Computed values

Formula  Symmetry  System  Method  Remark  Result
MgCu2  Fd-3m  r2SCAN structure  LAK + Boltzmann transport with a constant mean free path  the same calculation in r2SCAN missed its lab check  apparent carrier density from the size of the mean Hall coefficient at 295 K 3.93 ×10²² cm⁻³; Hall mobility at 295 K per nm of mean free path 2.03 cm²/(V s)
AlCl3 adsorbed on bare C(100)-(2×1), symmetric-dimer reconstruction  -  molecularly adsorbed at 0.99 per nm²  ωB97M-V//r2SCAN+rVV10  the same calculation in r2SCAN+rVV10 missed its lab check; partly dissociated, with a bond stretched by over 18%; counts from the monomer, though the vapour can be largely dimers  adsorption energy (negative if bound) -2.42 eV
clean Mo(110) surface  -  reaction Mo(CO)6 → Mo(CO)5* + CO* at a full inhibitor layer of butanethiol (bound by BuSH → C4H9S* + ½ H2; 5.9 per nm²), less one molecule per cell,, in-plane cell area 1.54 nm², pressure of the gas 10 Pa  transition-state theory on rev-vdW-DF2//r2SCAN+rVV10  not checked against measurements; a higher saddle may lie on the way; from a constrained structure, not a true saddle; the inhibitors move aside, over an unknown barrier; with estimated vibrations  log10 of the reverse rate constant in s⁻¹ (250 °C) 11.2; log10 of the forward rate per site in s⁻¹, ignoring the reverse reaction (250 °C) 4.2
indium zinc oxide (amorphous, 1 In per 5 Zn)  -  Zn atom (bonded to 4 O; 3.92 Å from the defect) at an O vacancy holding one H (charge +1; as H on metal; the missing O was bonded to 4 Zn; nearest metals Zn at 2.0 Å, Zn at 2.1 Å, Zn at 2.2 Å, Zn at 2.6 Å and Zn at 3.6 Å)  r2SCAN  such values missed their lab check; a learned potential made the glass; includes a lasting rearrangement of the glass  quadrupole coupling C_Q of ⁶⁷Zn -20.1 MHz; field-gradient asymmetry η 0.50
ZrO2(-111) (monoclinic, clean surface)  -  intact adsorbed iPrOH, at a coverage of 0.75/nm²  r2SCAN on r2SCAN+rVV10 geometries  -  shift of the vacuum level by the adsorbate (relative to the adsorbate-free surface) -0.49 eV
reaction Ru(tmm)* → Ru(CH2C(CH)CH2)* + H* on Ru(0001)  -  tmm: trimethylenemethane  harmonic transition-state theory on rev-vdW-DF2  this method missed its lab check on barriers  log10 of the forward rate constant in s⁻¹ (200 °C) 9.2; log10 of the forward rate constant in s⁻¹ (300 °C) 9.9; log10 of the forward rate constant in s⁻¹ (400 °C) 10.4; log10 of the backward rate constant in s⁻¹ (300 °C, per site at unit coverages) 6.4
free pair of neutral strontium and mercury atoms  -  ΔE = E_pair − ΣE_atom, lowest electronic state identified  scalar-relativistic MP2  not checked against measurements  interaction energy (1 Å apart) 264.9 eV; interaction energy (1.1 Å apart) 170.5 eV; interaction energy (1.2 Å apart) 112.3 eV; interaction energy (1.3 Å apart) 75.44 eV; interaction energy (1.4 Å apart) 51.55 eV; interaction energy (1.5 Å apart) 35.84 eV
the gas-phase reaction SiH3(NEt2) + HF → SiH3F + HNEt2  -  -  ωB97M-V//PBE0-D3(BJ)  not checked against measurements; the barrier from the reactants' complex may be much higher  activation enthalpy at 298 K (one step, from separated reactants) 3.6 kJ/mol; Gibbs energy of activation at 298 K and 1 bar (one step, from separated reactants) 51 kJ/mol; Gibbs energy of activation at 500 K and 1 bar (one step, from separated reactants) 84 kJ/mol; Gibbs energy of activation at 700 K and 1 bar (one step, from separated reactants) 116 kJ/mol
H-passivated Si(100)-2×1 surface (one H per dimer atom) relative to amorphous SiO2 with 4.1 OH groups per nm²  -  initial uptake of bis(cyclopentadienyl)ruthenium with no inhibitor, at 10 Pa precursor  transition-state theory on optB88-vdW//r2SCAN+rVV10 (no better than guessing on published processes)  r2SCAN+rVV10 missed its lab check on sticking probabilities; first steps on ideal surfaces, not a film's selectivity; one patch of a glass that a learned potential made; the slab has a lower form; this approach missed its lab check on selectivity  log10 of the uptake rate on H-terminated Si over that on SiO2 (150 °C) -4.2; log10 of the uptake rate on H-terminated Si over that on SiO2 (250 °C) -3.4; log10 of the uptake rate on H-terminated Si over that on SiO2 (350 °C) -3.1
bond-breaking step that turns adsorbed Ti(NH)I into adsorbed TiNI plus hydrogen adatom on N/Ti-terminated TiN(100)  -  -  harmonic transition-state theory on rev-vdW-DF2  this method missed its lab check on barriers; the barrier may be too low, as DFT didn't follow the whole path  log10 of the forward rate constant in s⁻¹ (200 °C) 3.8; log10 of the forward rate constant in s⁻¹ (300 °C) 5.3; log10 of the forward rate constant in s⁻¹ (400 °C) 6.4; log10 of the backward rate constant in s⁻¹ (300 °C, per site at unit coverages) 12.9
a-SiO2 surface with OH coverage of 4.1 nm⁻²  -  etch step (*O)2Si(OH)2 + H3PO4(g) → (*O)Si(OH)2(OPO(OH)2) + *OH (H3PO4 breaking the Si-O back bond; once the site has reacted with 1 H2O), Si site with initial Si-O bond lengths of 1.61, 1.63, 1.63 and 1.63 Å, cleavage of the 1.63 Å bond, 1.45 nm² surface cell  RPBE//r2SCAN+rVV10  r2SCAN+rVV10 missed its lab check on barriers; a higher saddle may lie on the way; one patch of a glass that a learned potential made; one site of one small amorphous model; the surface is metastable, as it has a lower form  activation barrier (from the adsorbed state) 1.48 eV; transition-state energy (relative to the separated reactants) 1.11 eV; reverse barrier 1.06 eV
zinc-blende InP  F-43m  C on In's site, charge +1, no free-carrier scattering  HSE06 (partly with r2SCAN force constants) + T-matrix and Boltzmann transport  the same calculation in r2SCAN missed its lab check on dopants that give free carriers; the defect's scattering is probably a little low  lattice thermal conductivity at 300 K (1e17 defects/cm³) 71.5 W/(m K); lattice thermal conductivity at 300 K (1e18 defects/cm³) 69.3 W/(m K); lattice thermal conductivity at 300 K (1e19 defects/cm³) 56.0 W/(m K); lattice thermal conductivity at 300 K (1e20 defects/cm³) 27.4 W/(m K); lattice thermal conductivity at 300 K (1e21 defects/cm³) 11.0 W/(m K)